Calculated properties

With r2SCAN+rVV10, we obtain for polar Pca2₁ orthorhombic Hf0.5Zr0.5O2 ((111) film at -2% biaxial strain, one quasi-random Hf16Zr16O64 cell) a mean atomic charge of Hf from Bader analysis of 2.73 e, a mean atomic charge of Zr from Bader analysis of 2.69 e and a mean atomic charge of O from Bader analysis of -1.35 e.
Calculations on orthorhombic HfO2 (space group Pbca, antipolar) (clamped to the polar phase's (111) plane at +3% biaxial strain, in its own lowest orientation) with r2SCAN+rVV10 yield a mean atomic charge of Hf from Bader analysis of 2.74 e and a mean atomic charge of O from Bader analysis of -1.37 e.